Calculated properties

[LAK] Al₂NiRu (space group P4/mmm): DOS at the Fermi level = 0.352 states/eV per atom, Fermi velocity averaged over the Fermi surface = 5.199 10⁵ m/s
[DFT (PBE)] Pt₃Ta₃Ge₂Si (space group P-6): DOS at the Fermi level = 0.608 states/eV per atom
[LDA (VWN)] Ge2Ga2Te5 (space group P-3m1), at 1 GPa: DOS at the Fermi level = 0.408 states/eV per atom
[DFT (PBEsol)] WC-type NbN: DOS at the Fermi level = 0.115 states/eV per atom
[DFT (PBEsol)] Ga₂Sr (space group P6/mmm) (remark: doubtful): DOS at the Fermi level = 0.451 states/eV per atom, Fermi velocity averaged over the Fermi surface = 5.411 10⁵ m/s
[LDA+U] VO₂ (space group Fm-3m): DOS at the Fermi level = 0.550 states/eV per atom, Fermi velocity averaged over the Fermi surface = 1.568 10⁵ m/s, spin polarisation near the Fermi level = 99.96 %, maximum site-projected spin moment = 1.220 μB
[r2SCAN meta-GGA] β-Ti: DOS at the Fermi level = 2.093 states/eV per atom, Fermi velocity averaged over the Fermi surface = 2.985 10⁵ m/s
[DFT (PBE)] TaP (space group P-6m2): DOS at the Fermi level = 0.141 states/eV per atom
[revPBE] NbTaN₂ (space group P-6m2), 12 GPa: DOS at the Fermi level = 0.175 states/eV per atom, Fermi velocity averaged over the Fermi surface = 4.874 10⁵ m/s
[DFT (PBE)] SnCr₂V (space group Ama2): DOS at the Fermi level = 0.432 states/eV per atom
[DFT (PBE)] NiTi₃Si₄ (space group Pm), 5 GPa: DOS at the Fermi level = 0.488 states/eV per atom
[DFT (PBEsol)] simple cubic Bi: DOS at the Fermi level = 0.556 states/eV per atom, Fermi velocity averaged over the Fermi surface = 17.06 10⁵ m/s, GH = 17.66 GPa, Young's modulus E in the Hill approximation = 47.74 GPa, elastic modulus C11 = 137.6 GPa, elastic modulus C12 = 11.59 GPa [experiment: Bi (R-3m): Young's modulus 31.7 GPa (298 K); Bi (rhombohedral, R-3m): shear modulus 12.411 GPa]
[r2SCAN meta-GGA] CoIr3Sn4 (space group R3), on the lattice of CoNi3Sn4: DOS at the Fermi level = 0.160 states/eV per atom
[DFT (PBE)] Fe3Cu3Sn2 (space group P-6m2): DOS at the Fermi level = 0.384 states/eV per atom, spin polarisation near the Fermi level = 2.60 %, maximum site-projected spin moment = 2.462 μB
[r²SCAN+SOC] TaHf (space group Cmmm), lattice fixed to that of TiTa: DOS at the Fermi level = 1.492 states/eV per atom, Fermi velocity averaged over the Fermi surface = 4.496 10⁵ m/s
[PW91+SOC] rock-salt TiN (space group Fm-3m): DOS at the Fermi level = 0.433 states/eV per atom, Fermi velocity averaged over the Fermi surface = 6.999 10⁵ m/s